Simulation summary

amorphous Si3N4 with surface densities of 4.3 NH2 and 4.3 NH per nm², Mo(CO)6 adsorbed on a full inhibitor layer of acetylacetone (enol) (bound by Hacac + NH2* → C5H7O2* + NH3; 3.4 per nm²), less one molecule per cell,, 1.16 nm² cell; transition-state theory on ωB97M-V//r2SCAN+rVV10 (remark: not checked against measurements; one patch of a glass that a learned potential made; the slab has a lower form; with estimated vibrations); Arrhenius activation energy of molecular desorption (250 °C) 0.61 eV; log10 of the rate constant of molecular desorption in s⁻¹ (150 °C) 9.2; log10 of the rate constant of molecular desorption in s⁻¹ (250 °C) 10.6; log10 of the rate constant of molecular desorption in s⁻¹ (350 °C) 11.5
bare Ru(0001), bis(ethylcyclopentadienyl)ruthenium adsorbed on a full inhibitor layer of methoxytrimethylsilane (bound by SiMe3(OMe) → SiC4H11O* + ½ H2; 2.5 per nm²), less one molecule per cell,, 1.57 nm² cell; transition-state theory on optB88-vdW//r2SCAN+rVV10 (remark: not checked against measurements; with estimated vibrations); Arrhenius activation energy of molecular desorption (250 °C) 0.96 eV; log10 of the rate constant of molecular desorption in s⁻¹ (150 °C) 6.8; log10 of the rate constant of molecular desorption in s⁻¹ (250 °C) 9.0; log10 of the rate constant of molecular desorption in s⁻¹ (350 °C) 10.5
SiOCH model surface of methylated a-SiO2 (2.8 Si-CH3/nm², 1.4 OH/nm²), tetrakis(dimethylamido)hafnium adsorbed on a full inhibitor layer of (dimethylamino)trimethylsilane (bound by SiMe3(NMe2) + H* → SiC3H9* + C2H7N; 0.7 per nm²), 1.45 nm² cell; transition-state theory on HSE06-D3(BJ)//r2SCAN+rVV10 (remark: not checked against measurements; one patch of a glass that a learned potential made; the slab may have a lower form; with estimated vibrations); Arrhenius activation energy of molecular desorption (250 °C) 0.84 eV; log10 of the rate constant of molecular desorption in s⁻¹ (150 °C) 9.0; log10 of the rate constant of molecular desorption in s⁻¹ (250 °C) 11.0; log10 of the rate constant of molecular desorption in s⁻¹ (350 °C) 12.2
a-Al2O3 with a surface OH coverage of 7.2 per nm², Mo(CO)6 adsorbed on a full inhibitor layer of ethanol (bound by EtOH + OH* → C2H5O* + H2O; 5.4 per nm²), less one molecule per cell,, 1.11 nm² cell; transition-state theory on optB88-vdW//r2SCAN+rVV10 (remark: not checked against measurements; one patch of a glass that a learned potential made; the slab has a lower form; with estimated vibrations); Arrhenius activation energy of molecular desorption (250 °C) 0.83 eV; log10 of the rate constant of molecular desorption in s⁻¹ (150 °C) 7.3; log10 of the rate constant of molecular desorption in s⁻¹ (250 °C) 9.2; log10 of the rate constant of molecular desorption in s⁻¹ (350 °C) 10.5
bare (110) face of tungsten, WCl5 adsorbed on a full inhibitor layer of butanethiol (bound by BuSH → C4H9* + S* + ½ H2; 2.7 per nm²), less one molecule per cell,, 1.48 nm² cell; transition-state theory on rev-vdW-DF2//r2SCAN+rVV10 (remark: not checked against measurements; with estimated vibrations); Arrhenius activation energy of molecular desorption (400 °C) 4.50 eV; log10 of the rate constant of molecular desorption in s⁻¹ (250 °C) -25.8; log10 of the rate constant of molecular desorption in s⁻¹ (400 °C) -16.1; log10 of the rate constant of molecular desorption in s⁻¹ (550 °C) -10.0